crystal; symmetry; method; result
monoclinic OsS16W7; Cm, #8; HSE06+D3; enthalpy of formation -0.75 eV/atom
orthorhombic Au3Pd4; Immm, #71; r2SCAN; enthalpy of formation -0.08 eV/atom
orthorhombic NY2Zr; Immm, #71; r2SCAN+rVV10; cell volume per atom 22.1 Å^3/atom
Sr2YCu3O7; Pmmm; r2SCAN+rVV10; "degree of elongation of the equilibrium particle shape 1.04; flatness of the Wulff polyhedron 1.225; relative area of the most exposed facet family in the Wulff construction 29 %; mean surface energy of the equilibrium morphology 1.21 J/m²; energy of formation of a 5 nm nanocrystal -2.020 eV/atom; particle sphericity from the Wulff construction 0.94"